β-gallium sesquioxide [C2/m, monoclinic], platinum replacing gallium, octahedral Ga site, charge +1, no free-carrier scattering, 1e20 defects/cm³ by PBEsol (partly with r2SCAN force constants) + T-matrix and Boltzmann transport (remark: the same calculation in r2SCAN missed its lab check on dopants that give free carriers; the longest shear waves are probably too slow) => mode-averaged phonon scattering rate at 1 THz due solely to defect-induced mass disorder 0.37 ns⁻¹
boron nitride [F-43m, cubic], tantalum replacing boron, neutral, 2 unpaired electrons, 1e20 defects/cm³ by PBEsol (partly with r2SCAN force constants) + T-matrix and Boltzmann transport (remark: the same calculation in r2SCAN missed its lab check; leaves out scattering by the defect's spin or reorientation; rough, as a distortion around the defect is nearly unstable; the force constants are rough) => mode-averaged phonon scattering rate at 3 THz due solely to defect-induced mass disorder 9.6 ns⁻¹, mode-averaged phonon scattering rate at 4 THz due solely to defect-induced mass disorder 85 ns⁻¹, mode-averaged phonon scattering rate at 6 THz due solely to defect-induced mass disorder 520 ns⁻¹, mode-averaged phonon scattering rate at 8 THz due solely to defect-induced mass disorder 110 ns⁻¹, mode-averaged phonon scattering rate at 12 THz due solely to defect-induced mass disorder 54 ns⁻¹, mode-averaged phonon scattering rate at 16 THz due solely to defect-induced mass disorder 58 ns⁻¹
zinc blende gallium monoarsenide [F-43m, cubic], strontium replacing gallium, charge -1, Sr relaxed off the site, no free-carrier scattering, 1e20 defects/cm³ by PBEsol (partly with r2SCAN force constants) + T-matrix and Boltzmann transport (remark: the same calculation in r2SCAN missed its lab check on dopants that give free carriers; from a small supercell, whose images affect the defect strongly; rough, as an atom is too loosely held to be harmonic) => mode-averaged phonon scattering rate at 0.5 THz due solely to defect-induced mass disorder 0.00092 ns⁻¹, mode-averaged phonon scattering rate at 1 THz due solely to defect-induced mass disorder 0.020 ns⁻¹, mode-averaged phonon scattering rate at 1.5 THz due solely to defect-induced mass disorder 0.24 ns⁻¹, mode-averaged phonon scattering rate at 2 THz due solely to defect-induced mass disorder 2.1 ns⁻¹, mode-averaged phonon scattering rate at 3 THz due solely to defect-induced mass disorder 2.2 ns⁻¹, mode-averaged phonon scattering rate at 4 THz due solely to defect-induced mass disorder 0.49 ns⁻¹
zinc-blende AlAs [F-43m], H on As's site, charge +2, H relaxed off the site, no free-carrier scattering, 1e20 defects/cm³ by r2SCAN + T-matrix and Boltzmann transport (remark: this method missed its lab check on dopants that give free carriers) => mode-averaged phonon scattering rate at 0.5 THz due solely to defect-induced mass disorder 0.015 ns⁻¹, mode-averaged phonon scattering rate at 1 THz due solely to defect-induced mass disorder 0.23 ns⁻¹, mode-averaged phonon scattering rate at 1.5 THz due solely to defect-induced mass disorder 1.2 ns⁻¹, mode-averaged phonon scattering rate at 2 THz due solely to defect-induced mass disorder 3.7 ns⁻¹, mode-averaged phonon scattering rate at 3 THz due solely to defect-induced mass disorder 23 ns⁻¹, mode-averaged phonon scattering rate at 4 THz due solely to defect-induced mass disorder 70 ns⁻¹